| Crystal | Space group | System | Theory | Result |
|---|---|---|---|---|
| stannite copper zinc silicon selenide | - | carriers: electrons | PBEsol, with HSE06's band energies | mobility of electrons along the most favourable axis, calculated with full matrix elements 1500 cm² V⁻¹ s⁻¹; basal-plane electron mobility (tetragonal, trigonal or hexagonal crystal) 1300 cm² V⁻¹ s⁻¹; electron mobility μ_e in the [001] direction 1500 cm² V⁻¹ s⁻¹; electron mobility weighted by the density-of-states effective mass to the power 3/2 80 cm² V⁻¹ s⁻¹; momentum relaxation time τ_m of electrons 130 fs; absolute value of the Seebeck coefficient S at n = 10¹⁸ cm⁻³ (n-type, same model) 220 uV/K |
| Se2TlY | R-3m, No. 166 | carriers: electrons | PBEsol, with HSE06's band energies | mobility of electrons along the most favourable axis, calculated with full matrix elements 16 cm² V⁻¹ s⁻¹; basal-plane electron mobility (tetragonal, trigonal or hexagonal crystal) 11 cm² V⁻¹ s⁻¹; electron mobility along the c axis of a tetragonal, trigonal or hexagonal crystal 16 cm² V⁻¹ s⁻¹; weighted mobility of electrons 68 cm² V⁻¹ s⁻¹; momentum relaxation time τ_m of electrons 8 fs; absolute value of the Seebeck coefficient S at n = 10¹⁸ cm⁻³ (n-type, same model) 610 uV/K |